Simulation summary

Formula & Space group & Method & Remark & Result \\
\hline
trigonal HfAs2O6F2 & No. 164 & HSE06+D3 & doubtful: two programs disagree under rVV10 & lattice constant c 6.113 Å \\
tetragonal AlHg2LiSe4 & No. 82 & PBEsol & without LO-TO splitting & top optical phonon 365 cm-1 \\